Crystal & Case & Functional & Result \\
\hline
6-atom Re cluster on a free-standing MoS$_{2}$ monolayer with 1/16 of the top-layer S atoms removed & most stable structure that is 3D or stands on the surface & r²SCAN+rVV10 & d$_{min}$(Re-Re) in the cluster 2.40 Å; shortest adsorbate–S(surface) distance 2.41 Å; overall charge state of the cluster from Bader charge analysis 1.25 e; total Hirshfeld spin moment of the cluster 0.0 μB; energy to detach the cluster from the support with its shape held frozen (positive if bound) 8.57 eV \\
a 2-atom Re cluster on bare ZrN(100) & lowest flat-lying form & r²SCAN+rVV10 & d$_{min}$(Re-Re) in the cluster 2.37 Å; shortest adsorbate–N(surface) distance 1.99 Å; overall charge state of the cluster from Bader charge analysis -0.97 e; total Hirshfeld spin moment of the cluster 2.8 μB; energy to detach the cluster from the support with its shape held frozen (positive if bound) 7.61 eV \\
5-atom Re cluster on the bare AlN(10$\bar{1}$0) surface & lowest in energy among the flat-lying isomers & r²SCAN+rVV10 & d$_{min}$(Re-Re) in the cluster 2.16 Å; shortest adsorbate–N(surface) distance 1.95 Å; overall charge state of the cluster from Bader charge analysis -0.47 e; total Hirshfeld spin moment of the cluster 2.8 μB; energy to detach the cluster from the support with its shape held frozen (positive if bound) 12.23 eV \\